We ran LAK on r2SCAN geometries on a Ga atom (bonded to 4 O; 3.09 Å from the defect) at interstitial H (charge -1; as H on metal; nearest metals Zn at 1.7 Å, In at 1.9 Å, Ga at 3.1 Å, Ga at 3.4 Å and Zn at 3.4 Å) in low-density amorphous structure of InGaZnO4 at 5.53 grams per cubic centimetre (remark: such values missed their lab check; a learned potential made the glass; usually not the lowest form at this charge) and found that its quadrupole coupling C_Q of ⁷¹Ga is -14.4 MHz.